Computed values

ReSSe in R3m
functional: r2SCAN
mean density of states in a window of roughly ±0.2 eV centred on E_F: 0.677 states/eV per atom
Fermi-surface average of v_F: 3.600 10⁵ m/s

copper(II) selenide in Cmcm, under biaxial strain of +0.8% in the (001) plane
functional: PBEsol
mean density of states in a window of roughly ±0.4 eV centred on E_F: 0.373 states/eV per atom
elastic strain energy: 1.148 meV atom⁻¹

Mo₆PbSn in Pm-3
functional: SCAN
mean density of states in a window of roughly ±0.2 eV centred on E_F: 0.604 states/eV per atom

Al₄PAs₃ in Pmm2
functional: PBE+D3
remark: doubtful: it includes the strain energy of another functional's geometry
configurational energy (I-42m ordering taken as zero): 0.833 meV atom⁻¹